Within DFT (r2SCAN), B at the Σ13 (431)[-111] symmetric tilt grain boundary in bcc Mo (Mo-site substitution, d = 2.3 Å from the GB plane, GB area per solute 1.01 nm²) (remark: this method missed its lab check) is found to have an energy of the segregated solute minus that of the solute on an interstitial site in bulk Mo of -1.25 eV. the reaction Rh(PF3)4* → Rh(PF3)3* + PF3* on Si-terminated MnP-type RhSi(011) (axes b < a < c) was studied in rev-vdW-DF2 (remark: this method puts whole depositions too far uphill), where its reaction energy relative to isolated adsorbed species, without coadsorbate interactions equals -1.72 eV.